{"compound": "(0001)-oriented Mo3 Na1 Se3 surface", "space_group": "P6_3/m", "system": "6.8 Å thick", "method": "PBE", "E_vac − E_F [eV]": 4.2}
{"compound": "(010)-oriented Mo2 W1 surface", "space_group": "Fmmm", "system": "8.9 Å thick", "method": "rev-vdW-DF2", "E_vac − E_F [eV]": 4.9}